Calculated properties

Within BEEF-vdW, BaMg2Ag4 (I4/mmm) (remark: doubtful: it includes the strain energy of another functional's geometry) is found to have a formation energy of -0.2 eV/atom.
Within HSE06, Ta7Pt6 (R-3m) (-1% uniaxial strain along [11-20]) is found to have a calculated band gap of 0.0 eV.
Within LAK, PbZn7O8 (P3m1) is found to have an electron effective mass of 0.63 m_e.
Cs2FeH4 (I4/mmm) was studied in PBEsol, where its magnetic moment equals 0.3 μB/atom.
Within LDA, Zn2OCl2 (Fddd) (+1% uniaxial strain along [001]) is found to have a calculated smallest direct gap of 2.467 eV.
Within HSE03, Ba2Ag4InGe3 (P-4m2) is found to have a calculated band gap of 0.0 eV.
Within mBEEF, FeSbO4 (I41md) (no spin) (remark: doubtful: it includes the strain energy of another functional's geometry) is found to have an energy relative to the ferromagnetic start of 303.0 meV per Fe atom.
Zr2N2Te (P-3m1) (+1.5% uniaxial strain along [11-20]) was studied in r²SCAN, where its density of states within about 0.2 eV of the Fermi level equals 0.105 states/eV per atom, its energy relative to the unstrained cell equals 1.980 meV/atom and its uniaxial stress, positive in tension equals 2.579 GPa.